1. RuAl/Hf0.5Zr0.5O2/RuAl capacitor (polar Pca2_1 (001) film, (110) electrodes, short-circuited), 8 cation planes thick, ordered alloy, CsCl-type RuAl strained to fit the film, abrupt single-domain model, polarization counted from cubic fluorite, with 1/2 N added for each outermost cation at its top interface, polarized away from the top interface, at the interface that the polarization points away from: r²SCAN+rVV10 (remark: not checked against measurements) distance along the interface normal from the film's last cations to the 1st electrode layer 2.83 Å, Δz_buckling (first electrode layer) 0.63 Å, electrode Bader charge (half nearest the interface) 9.87 e/nm², avg. Bader charge, outermost film N -1.66 e, avg. Bader charge, outermost film O -1.39 e, signed distance from the film's outermost cation plane to its outermost nitrogen atom (outward positive) 1.75 Å
2. low-cristobalite SiO2(101) (single-silanol coverage: 4.9 nm⁻²), band of the rock of CH3 bonded to N (the 2nd highest in wavenumber of 4 such; one mode per cell) at the reacting site after the step Hf-O-H* + SiH(NMe2)3 → Hf-O-SiH(NMe2)2* + HNMe2 (earlier: HfCl4 binds at O-H and loses Cl as HCl, then H2O replaces the grafted group's Cl with OH, releasing HCl (three times)), 1.6 nm² per periodic cell: r²SCAN+rVV10 (remark: the product may have lower forms) contribution of the assigned motion to the band 70 %
3. MoSi2 [I4/mmm], Pd on Mo's site: optB86b-vdW on r²SCAN geometries (remark: not checked against measurements; may not be converged with the cell's size) Pd impurity formation energy, referenced to bulk Pd and bulk Mo 2.03 eV
4. F-modified m-ZrO2(001) with 7.5 nm⁻² bridge-bonded F, after 2:1 F-for-O substitution of 0.9 O nm⁻², reaction O(surface) + F2(g) → 2 F(surface) + 1/2 O2(g), 1.07 nm² slab cell: r²SCAN+rVV10 (remark: not checked against measurements; a rebuilt layer, which a real surface needn't reach) mean ΔE_rxn from zero up to this coverage -5.02 eV
5. 4H-SiC [P63mc], Si on C's site next to interstitial O, on the quasi-cubic site of C, net spin 0 μB at charge +2 and 1 μB at charge +1, in a metastable form at charge +2: HISS (remark: one charge is never the lowest (negative U); such values missed their lab check) Franck–Condon energy E_FC in final charge state +2, from the ground-state geometry of initial charge state +1 1.50 eV, Huang–Rhys factor S for relaxation in charge state +2 from the geometry of charge state +1 34, effective mode energy in charge state +2, one-dimensional +2/+1 configuration coordinate 43 meV, Franck–Condon energy E_FC in final charge state +1, from the ground-state geometry of initial charge state +2 1.23 eV, Huang–Rhys factor S for relaxation in charge state +1 from the geometry of charge state +2 29, effective mode energy in charge state +1, one-dimensional +2/+1 configuration coordinate 41 meV
6. bare AlN(10-10), reaction TiCl4 → TiCl3* + Cl* (dissociative adsorption), 0.93 nm² cell: HSE06-D3(BJ)//r²SCAN+rVV10 (remark: r2SCAN+rVV10 missed its lab check on barriers; other bonds change too; the saddle covers only part of the step) reaction barrier referenced to the starting point of the path 1.37 eV, relative energy of the transition state (zero = separated reactants) -3.85 eV, reverse activation barrier E_a(rev) 0.79 eV
7. Si(GeH3)(OH)F-GeH3 in water, before reaction begins at the bond denoted by the dash: ωB97M-V/SMD//B3LYP-D4 Wiberg bond index of the Si–Ge bond to the leaving group 0.94, charge of the central Si in Knizia's intrinsic atomic orbital scheme 1.18 e, leaving Ge atom charge (IAO) 0.19 e, HOMO energy -9.222 eV, LUMO level (possibly a diffuse orbital) 0.920 eV
8. gaseous GaMe(NEt2), name: (diethylamido)(methyl)gallium: binary-encounter-Bethe (BEB) theory on G0W0 levels//ωB97X-D3(BJ) (remark: not checked against measurements) total electron ionization cross section at 8 eV 0.114 Å², total electron ionization cross section at 10 eV 0.753 Å², total electron ionization cross section at 12 eV 1.52 Å², total electron ionization cross section at 15 eV 3.68 Å², total electron ionization cross section at 20 eV 8.40 Å², total electron ionization cross section at 30 eV 15.0 Å²
9. Pca2₁ ZrO2 with Ba on 3.12% and Nb on 6.25% of the cation sites, stress-free, single Zr29Nb2BaO64 special quasirandom structure, lowest-barrier path found without constraints for polarization reversal in 32 formula units: PBEsol (remark: not checked against measurements) energy barrier for polarization reversal 29.2 meV per formula unit
10. Sr/Sn co-doped zinc-blende AlN (25% Sr and 25% Sn, as fractions of cation sites), σ = 0, single SQS configuration, Al24Sr12Sn12N48: r²SCAN (remark: not checked against measurements) a-axis lattice constant 4.806 Å
11. bare ZrN(100), etch step ClF3(g) → Cl (on 1 Zr) + 3 F (each on 1 Zr) (ClF3 breaking its Cl-F bond), 1.36 nm² cell: r²SCAN+rVV10 zero-point energy correction to the reaction energy, from separated reactants to product -0.01 eV
12. gaseous Ir(C2H4)(C2H5)(acac)I, acac: acetylacetonate: ωB97X-D3(BJ) electric dipole moment 6.39 D
13. rupture of the Ti–N bond of TiF3-NHTi(OH)3 (a molecular model of the oxidised surface of titanium nitride) by the HF2⁻ anion in water, with 3 extra explicit water molecules and 1 M etchant, route where the new group first attaches to the metal: PBE0-D3(BJ)/SMD//B3LYP-D4 (remark: this method missed its lab check; the change with temperature is unreliable; the metal has fewer neighbors than in many solids, so may react far more easily than its film; the metal may hold too few waters; ωB97M-V's barriers on metals are below measured ones; forms with a further bridge, which can be much lower, were left out) per-bond log10 TST rate (rate in s⁻¹) for 1 M etchant at T = 80 °C 6.0
14. interstitial Cl in amorphous In-Ga-Zn oxide (In:Ga:Zn = 2:1:2), mean over sites: HSE06 + transition-state theory with r²SCAN prefactors (remark: a learned potential made the glass; not checked against measurements; a lower hop is often missed; one hop doesn't show how mobile it is) log10 of the lowest-barrier hop rate per second, charge -1, Cl moving to another site, at 100 °C -5.0, log10 of the lowest-barrier hop rate per second, charge -1, Cl moving to another site, at 250 °C 0.1, log10 of the lowest-barrier hop rate per second, charge -1, Cl moving to another site, at 400 °C 3.0
15. gas-phase oxidative addition Ir(hfac)(CO)2 + SiH2Cl2 → IrH(SiHCl2)(hfac)(CO)2, hfac = 1,1,1,5,5,5-hexafluoropentane-2,4-dionate, hfac: hexafluoroacetylacetonate: transition-state theory with Eckart tunneling on PBE0-D3(BJ)//ωB97X-D3(BJ) (remark: the same calculation in ωB97M-V missed its lab check on rates; may be far slower at low pressure) log₁₀ of the rate coefficient in cm³ molecule⁻¹ s⁻¹ at 100 °C in the high-pressure limit -21.7, log₁₀ of the rate coefficient in cm³ molecule⁻¹ s⁻¹ at 200 °C in the high-pressure limit -20.4, log₁₀ of the rate coefficient in cm³ molecule⁻¹ s⁻¹ at 300 °C in the high-pressure limit -19.5, log₁₀ of the rate coefficient in cm³ molecule⁻¹ s⁻¹ at 400 °C in the high-pressure limit -18.9
16. 3C-GaP, substitutional platinum on the gallium site, charge -2, spin 1/2, about Cs symmetry, nucleus: P with 3 Ga at 2.31 to 2.33 Å and 1 Pt at 2.32 Å, 2.32 Å from the atom with the most spin, mean of 2 alike: HSE06 (remark: the isotropic part lacks core polarization) ³¹P principal hyperfine coupling constant (smallest in magnitude) 18.7 MHz, middle principal phosphorus-31 HFC value by magnitude 19.9 MHz, largest-magnitude principal value of the ³¹P hyperfine tensor 55.5 MHz
17. NH2 adsorbed on the (110) face of molybdenum with an existing adlayer of 2.3 EtCp/nm², slab cell with a surface area of 1.75 nm²: r²SCAN+rVV10//rev-vdW-DF2 (remark: the same calculation in rev-vdW-DF2 missed its lab check on clean surfaces; the clean surface's cell may differ in width) adsorption energy relative to that on the clean surface (positive = destabilized) 0.26 eV
18. V_O defect in the vicinity of the interface between HfO2 and the Ga-terminated (001) surface of GaAs, 0.1 Å into the GaAs from interface 1, the upper cation-terminated (001) face of GaAs against HfO2, total charge 0, reaction: the O vacancy + H2 → 2 H on its cations: RPBE (remark: one path at one site in one model; not checked against measurements) initial-state energy, E_IS, with the lone neutral site and H2 in the gas phase as the energy zero 0.71 eV, TS energy referenced to the separated reactants, neutral site and gas-phase H2 2.21 eV
19. rutile GeO2, substitutional cobalt on the germanium site, charge -2, spin 3/2, about D2h symmetry, nucleus: Ge with 6 O at 1.81 to 1.93 Å, 2.84 Å from the atom with the most spin, mean of 2 alike: HSE06 (remark: the isotropic part lacks core polarization) ⁷³Ge Fermi contact hyperfine interaction 2.25 MHz, anisotropic ⁷³Ge hyperfine coupling constant b (A∥ = a + 2b) -0.10 MHz
20. amorphous In-Ga-O with In:Ga = 1:5, Ga atom (bonded to 5 O; 3.82 Å from the defect) at an O vacancy holding one H (charge -1; as H on metal; the missing O was bonded to 1 In and 2 Ga; nearest metals Ga at 1.8 Å, In at 2.1 Å, Ga at 2.1 Å, Ga at 3.4 Å and Ga at 3.6 Å): HSE06 on r²SCAN geometries (remark: such values missed their lab check; a learned potential made the glass; metals trap two of the electrons, and in HSE06 such forms are almost never as stable as charge +1) ⁷¹Ga C_Q -12.8 MHz
21. aqueous cleavage of the Zr-O bond of Zr(OH)3-OZr(OH)3 (a cluster model of ZrO2) by oxalic acid, with 3 extra explicit water molecules and 1 M etchant, route where the new group first attaches to the metal: PBE0-D3(BJ)/SMD//B3LYP-D4 (remark: this method missed its lab check; the change with temperature is unreliable; the metal has fewer neighbors than in many solids, so may react far more easily than its film; the metal may hold too few waters; ωB97M-V's barriers on metals are below measured ones; forms with a further bridge, which can be much lower, were left out) per-bond log10 TST rate (rate in s⁻¹) for 1 M etchant at T = 80 °C 5.4
22. wz-CdSe (P6_3mc) with 2.78% I substitution on the Se sublattice, 4.9×10²⁰ cm⁻³, ordered neutral dopants, r2SCAN+rVV10 lattice parameters of the pristine host, spin-orbit coupling neglected: HSE06 on r²SCAN geometries (remark: not checked against measurements) shift of the valence band maximum on doping, referenced to the host atomic cores -0.031 eV, spectral weight retained by the valence band edge 96 %, percentage contribution of iodine to the valence band maximum (VBM) 0.7 %, doping-induced conduction band edge shift (aligned at the host cores) -0.065 eV, band-unfolding weight of the CBM state 99 %, iodine character of the conduction band edge 0.8 %
23. adsorbed Pb monomer on graphene: r²SCAN+rVV10 adatom–C bond length (shortest) at the most stable site 2.86 Å, Δz from the clean surface's topmost atom, at the most stable binding site 2.90 Å, Bader charge in the most favourable adsorption site 0.14 e, abs(μ_spin) on the adatom (Hirshfeld, lowest site) 1.62 Bohr magnetons
24. hydroxylated α-Al2O3(0001), with 15.3 bridging OH per nm², band of the symmetric C-H stretch of CH2 bonded to C and Ru (2 modes per cell) at the reacting site after the step Ru(dmbd)(CO)3 → Ru(dmbd)(CO)2* + CO (dmbd = 2,3-dimethylbutadiene), 1.4 nm² cell: PBEsol (remark: the product may have lower forms) mean bond distance of the stretching bonds 1.099 Å
25. diffusion of the pair of substitutional S and a vacancy on Si sites in bulk tetragonal WSi2: r²SCAN (remark: this method missed its lab check) diffusion barrier 1.28 eV
26. third transition state in the aqueous cleavage of the Si-O bond of Si(NH2)2(OH)-OSiH3 (a cluster model of silicon oxynitride) by water (helped by NH3), 3 further explicit waters, etchant at 1 mol/L, associative path; at this point: 2 H transfers: B3LYP-D4/C-PCM Si(central)–O(leaving) bond length 1.665 Å, magnitude of the imaginary wavenumber 1066 cm⁻¹
27. InAl3As4 [P-43m], interstitial H, an ordered alloy, with the pure elements as reservoirs: HSE06 (remark: a lower state may be missing; not checked against measurements) energy of defect formation with the Fermi level at the gap centre 1.31 eV, favoured charge state with the Fermi energy at the middle of the band gap -1 e, defect formation energy of the +1 charge state for E_F at the valence band edge 0.41 eV, defect formation energy of the -1 charge state for E_F at the valence band edge 2.39 eV
28. diamond cubic Si [Fd-3m], Sr on Si's site, charge +1, 1 unpaired electron, Sr relaxed off the site, no free-carrier scattering, 1e20 defects/cm³: PBEsol (partly with r²SCAN force constants) + T-matrix and Boltzmann transport (remark: the same calculation in r2SCAN missed its lab check on dopants that give free carriers; leaves out scattering by the defect's spin or reorientation; rough, as its spin state depends on the k-points; rough, as an atom is too loosely held to be harmonic; rough, as it relaxed to another structure than r2SCAN's; that move may be an artifact of one k-point; sensitive to a small gap between the defect's levels) average phonon-defect scattering rate at 1 THz due to the mass difference only 0.17 ns⁻¹, average phonon-defect scattering rate at 1.5 THz due to the mass difference only 1.1 ns⁻¹, average phonon-defect scattering rate at 2 THz due to the mass difference only 5.8 ns⁻¹, average phonon-defect scattering rate at 3 THz due to the mass difference only 140 ns⁻¹, average phonon-defect scattering rate at 4 THz due to the mass difference only 54 ns⁻¹, average phonon-defect scattering rate at 6 THz due to the mass difference only 40 ns⁻¹
29. SiI4 adsorbed on Si/Ti-terminated Ti5Si3(0001): r²SCAN+rVV10//rev-vdW-DF2 (remark: the same calculation in rev-vdW-DF2 missed its lab check on binding energies; run without spin, with rev-vdW-DF2's change with spin added; the program warned about an electronic state; some starts fell apart, so it may be short-lived) ΔG of adsorption at 200 °C and a pressure of 10 Pa, harmonic adsorbate model -0.88 eV, ΔG of adsorption at 300 °C and a pressure of 10 Pa, harmonic adsorbate model -0.62 eV, ΔG of adsorption at 400 °C and a pressure of 10 Pa, harmonic adsorbate model -0.37 eV
30. orthorhombic TiSi2 [Fddd, no. 70], migration of the sulfur interstitial, in its stable configuration S displaces one Si atom and occupies its site, shortest axis a, longest axis c, slowest diffusion, along [100]: r²SCAN + harmonic transition-state theory (remark: not checked against measurements; the lowest interstitial has a host atom off its site, which may take a high barrier to reach; most of the impurity would be trapped at vacancies, so a measured diffusivity would be lower) log10 of the diffusion coefficient in m²/s at 800 °C -13.2, log10 of the diffusion pre-exponential factor D_0 (m²/s) at 400 °C -7.4
31. formation of 2 H* from surface-bound H2 on the (211) facet of Ir with CH2CHCH2 already adsorbed at an areal density of 1.8 nm⁻², slab cell with a surface area of 1.09 nm²: RPBE//rev-vdW-DF2 (remark: the saddle is mainly another motion than the bond's breaking; the clean surface's value is doubtful) ΔΔE_TS (covered − clean, each vs. gas phase) 0.12 eV
32. cubic TiC [Fm-3m, no. 225], substitutional beryllium on the carbon site, chemical-potential range limited by precipitation of the pure elements or by vacancies forming spontaneously, without other compounds as competing phases: PBEsol on r²SCAN geometries (remark: not checked against measurements) solution energy of Be under Ti-rich conditions, relative to bulk Be 2.04 eV, solution energy of Be under C-rich conditions, relative to bulk Be 2.71 eV